Simulation summary

Calculations on orthorhombic FeTi2Hf [Immm] with RPA@r2SCAN yield a formation energy of -0.13 eV per atom.

Calculations on Ta2V3Ge [R-3m] with MACE-MPA-0 (machine-learned potential) yield a formation energy of -0.25 eV per atom.

Calculations on orthorhombic TiCaN2 [Pmmn] with PET-OMAD-S (machine-learned potential) yield a formation energy of -1.56 eV per atom.

With PBEsol, we obtain for hexagonal AuSrSi [P-6m2] a formation energy of -0.67 eV per atom.

With HSE06, we obtain for orthorhombic FeMgO4 [Pnc2] a formation energy of -1.16 eV per atom.

Calculations on trigonal InGeGaTe3 [P3m1] with PBEsol yield a formation energy of -0.18 eV per atom.

With LDA, we obtain for tetragonal Hg4S3Se [I4/mmm] (remark: doubtful: it includes the strain energy of another functional's geometry) a formation energy of -0.12 eV per atom.

With r²SCAN, we obtain for orthorhombic TlNa2Cl3 [Immm] a formation energy of -1.75 eV per atom.

With HSE06+D3(BJ), we obtain for trigonal PdTaTe3S [P3m1] a formation energy of -0.35 eV per atom.

Calculations on monoclinic CdLiNaO2 [C2/m] with LDA (remark: doubtful: it includes the strain energy of another functional's geometry) yield a formation energy of -1.58 eV per atom.

Calculations on tetragonal ZnCdTl2F6 [P4/mmm] with PBEsol yield a formation energy of -2.02 eV per atom.

Calculations on orthorhombic Zn3Ba2 [Immm] with BLYP (remark: doubtful: it includes the strain energy of another functional's geometry) yield a formation energy of -0.28 eV per atom.

When InAu (phase not stated) is measured, the formation enthalpy is -10.8 kcal/mol (298.15 K). Calculations on hexagonal InAu [P63/mmc] with TM yield a formation energy of -0.15 eV per atom.

With PET-OMAD-S (machine-learned potential), we obtain for cubic Sn3LaP4 [Pm-3m] a formation energy of -0.31 eV per atom.

Calculations on tetragonal Cu2IrHf [P4/mmm] with PET-OMAD-S (machine-learned potential) yield a formation energy of -0.37 eV per atom.

Measurements on Li2Te (Fm-3m) find a formation enthalpy of -85 kcal/mol, or -1.23 eV/atom (298 K). With SCAN, we obtain for tetragonal Li2Te [P4/nmm] (remark: doubtful: it includes the strain energy of another functional's geometry) a formation energy of -1.09 eV per atom.